compound; space group; system; method; result
SrCa2CuSi2O8; P-3m1; -; MVS; "density of states within about 0.4 eV of the Fermi level 0.182 states/eV per atom; spin polarisation near the Fermi level -100 %; largest spin moment on one atom 0.752 μB"
Ba2ZnWO6; Fm-3m; on the lattice of Sr2ZnWO6; r²SCAN+rVV10; electron effective mass 1.46 electron masses
SnVS₂Se₂; Pm, monoclinic; -; r²SCAN+rVV10; computed band gap 0.00 eV
Fe₃RuTa₄; P4/mmm, tetragonal; -; HSE06 hybrid DFT; computed band gap 0.00 eV